{"compound": "trigonal zirconium mercury bismuth nitride Zr2HgBi2N", "space_group": "No. 164", "method": "DFT-r2SCAN", "volume [Å³/atom]": 23.5}
{"compound": "monoclinic NaNbB2O6", "space_group": "No. 9", "method": "DFT-r2SCAN", "volume [Å³/atom]": 13.4}
{"compound": "tetragonal lanthanum indium germanide La2InGe2", "space_group": "No. 127", "method": "DFT-PBE", "volume [Å³/atom]": 26.7}
{"compound": "trigonal Mg3Zn4Ge4TeO18", "space_group": "No. 143", "method": "DFT-PBEsol", "volume [Å³/atom]": 10.1}
{"compound": "YCo6P4", "space_group": "P-6m2", "system": "no spin", "method": "DFT-r2SCAN", "volume [Å³/atom]": 11.6}
{"compound": "monoclinic copper mercury cadmium sulfide Cu4HgCdS4", "space_group": "No. 5", "method": "DFT-r2SCAN", "volume [Å³/atom]": 19.0}
{"compound": "rhombohedral lithium magnesium technetium hydride LiMg2TcH6", "space_group": "No. 148", "system": "NM calculation", "method": "DFT-r2SCAN", "volume [Å³/atom]": 8.1}
{"compound": "trigonal scandium hafnium vanadium silicide ScHfV2Si2", "space_group": "No. 164", "method": "DFT-r2SCAN", "volume [Å³/atom]": 16.6}
{"compound": "trigonal rubidium sodium thorium phosphide RbNa3Th2P4", "space_group": "No. 164", "method": "r²SCAN+rVV10", "volume [Å³/atom]": 28.2}
{"compound": "Ti(SO4)2", "space_group": "P-3", "method": "r²SCAN+D4", "volume [Å³/atom]": 12.3}
{"compound": "tetragonal magnesium nickel arsenide MgNi4As2", "space_group": "No. 136", "method": "DFT-r2SCAN", "volume [Å³/atom]": 13.3}
{"compound": "cubic intermetallic IrPdCu6", "space_group": "No. 225", "method": "DFT-r2SCAN", "volume [Å³/atom]": 12.3}